DFT results

Q: What does HSE06 give for NiCoIr2 in No. 12?
A: The formation enthalpy is -0.14 eV/atom.

Q: What does MACE-MPA-0 (machine-learned potential) give for TaTi4C4 in No. 87 (remark: without LO-TO splitting)?
A: The ω_max(Γ) is 668 cm^-1.

Q: What does HSE06+D3(BJ) give for ScInS3 in Cmc21?
A: The lowest optical phonon frequency at Γ (imaginary shown as negative) is 45.84 cm^-1.

Q: What does LDA give for Ni4RhTa in No. 216 ((001)-plane biaxial strain: +1.5%)?
A: The density of states within about 0.2 eV of the Fermi energy is 1.183 states/eV per atom.

Q: What does rigid-ion Morse (force field) give for BaMgO2 in Pnma?
A: The θD from elastic constants is 355.8 K.

Q: What does r2SCAN+D4 give for Rb2SCl6 in No. 225 (+1% uniaxial strain parallel to [111])?
A: The calculated VBM–CBM gap is 2.26 eV.

Task: estimate the PET-MAD-S 1.6 (machine-learned potential) result for CaZn2P2 in P-3m1 (+1.5% uniaxial strain along [11-20]).
Answer: elastic strain energy 1.683 meV/atom and stress along the uniaxial loading direction (positive for tension) 1.869 GPa

Q: What does PET-MAD-S 1.6+D3(BJ) (machine-learned potential) give for ordered GaAs0.6Sb0.4 in No. 160?
A: The V/N is 24.8 Å^3/atom.

Q: What does PET-OMat-S+D3(BJ) (machine-learned potential) give for ordered Mg0.2Cd0.2Zn0.6Se in No. 160?
A: The lowest optical phonon frequency at Γ (imaginary shown as negative) is 25.33 cm^-1, the lattice thermal conductivity (κxx + κyy + κzz)/3 at 300 K is 4.710 W/(m K), the phonon thermal conductivity κph in the plane normal to c at 300 K is 5.738 W/(m K), the lattice contribution to the c-axis thermal conductivity at 300 K is 2.652 W/(m K) and the average κL at 300 K (isotopically pure) is 4.862 W/(m K).

Task: estimate the HSE06 result for ordered Cs0.5K0.5InO in No. 8 (+1.2% [001]/[010] shear strain).
Answer: calculated minimum vertical band gap 1.935 eV, elastic strain energy 0.241 meV/atom and τ 0.187 GPa

Q: What does PET-OMAD-S (machine-learned potential) give for Ru6TiP4 in No. 187?
A: The V/N is 13.2 Å^3/atom.

Task: estimate the r2SCAN result for AgPdTi4 in No. 65.
Answer: density of states within about 0.2 eV of the Fermi energy 0.520 states/eV per atom

Q: What does GAM give for TlCaO6Br in No. 149 (remark: doubtful)?
A: The εs is 16.3.

Task: estimate the AM05 result for PtLaSb in No. 186.
Answer: V/N 24.7 Å^3/atom

Task: estimate the SOGGA result for Tl3InH4S4 in P1 (remark: doubtful: it includes the strain energy of another functional's geometry).
Answer: formation enthalpy -0.12 eV/atom

Task: estimate the PBEsol result for WTiSi in Pmmn.
Answer: density of states within about 0.2 eV of the Fermi energy 0.542 states/eV per atom, ħω_p (directional average) 3.305 eV and product of resistivity and electron mean free path, averaged over directions 16.29 10⁻¹⁶ Ω m²